{"formula": "Ca3V2Si4O14", "sg": "C2/c", "xc": "r2SCAN+U", "energy of formation [eV/atom]": -3.13}
{"formula": "Ti4CoRh3", "sg": "P4/mmm", "xc": "r2SCAN", "energy of formation [eV/atom]": -0.70}
{"formula": "CrNiPt₆", "sg": "P4/mmm", "xc": "r2SCAN", "energy of formation [eV/atom]": -0.22}
{"formula": "Sc₃SiN", "sg": "P4/mbm", "xc": "r2SCAN", "energy of formation [eV/atom]": -1.25}
{"formula": "Rb₂Li₂TeSe", "sg": "P4mm", "xc": "r2SCAN+rVV10", "energy of formation [eV/atom]": -1.31}
{"formula": "NaAgPb₂Cl₆", "sg": "R3", "xc": "r2SCAN+rVV10", "energy of formation [eV/atom]": -1.39}
{"formula": "HfZrZnN", "sg": "Cmcm", "xc": "r2SCAN", "energy of formation [eV/atom]": -1.10}
{"formula": "Ti₂VAl₃", "sg": "Cmmm", "xc": "r2SCAN", "energy of formation [eV/atom]": -0.41}
{"formula": "RhAgIn₂", "sg": "P4/mmm", "xc": "r2SCAN", "energy of formation [eV/atom]": -0.22}
{"formula": "BaMnRhO6", "sg": "P312", "xc": "r2SCAN", "energy of formation [eV/atom]": -1.70}
{"formula": "Co3Pt2Ga8", "sg": "Cmmm", "xc": "r2SCAN", "energy of formation [eV/atom]": -0.35}
{"formula": "Sr₄Ca₃Mg", "sg": "P4/mmm", "xc": "r2SCAN", "energy of formation [eV/atom]": 0.01}
{"formula": "SrLa₂Se₃", "sg": "P3̄m1", "xc": "r2SCAN+rVV10", "energy of formation [eV/atom]": -2.29}
{"formula": "Y₂PoO₂", "sg": "I4/mmm", "xc": "r2SCAN", "energy of formation [eV/atom]": -3.15}
{"formula": "La₂NiIr₃Si₄", "sg": "P4̄m2", "xc": "r2SCAN", "energy of formation [eV/atom]": -0.98}
{"formula": "LiAgPuS₃", "sg": "P2₁/m", "xc": "r2SCAN", "energy of formation [eV/atom]": -1.31}
{"formula": "Cs₃Na₃PbBr₈", "sg": "R3̄m", "xc": "r2SCAN+rVV10", "energy of formation [eV/atom]": -1.71}
{"formula": "Ca₃Ag₂Zn₉", "sg": "Immm", "xc": "r2SCAN", "energy of formation [eV/atom]": -0.26}
{"formula": "Y₃Ir₂Pd", "sg": "P4/mmm", "xc": "r2SCAN", "energy of formation [eV/atom]": -0.89}
{"formula": "CrRhIr", "sg": "I4mm", "xc": "r2SCAN", "energy of formation [eV/atom]": -0.15}
{"formula": "MoMn2Pt9", "sg": "P4/mmm", "xc": "r2SCAN", "energy of formation [eV/atom]": -0.44}
{"formula": "Mn4Pd5Au", "sg": "C2/m", "xc": "r2SCAN", "energy of formation [eV/atom]": -0.49}
{"formula": "Ra₂(NO₃)(OH)₃", "sg": "P6̄2m", "xc": "r2SCAN", "energy of formation [eV/atom]": -1.60}
{"formula": "Li₃MgHg₂", "sg": "P3̄m1", "xc": "r2SCAN", "energy of formation [eV/atom]": -0.33}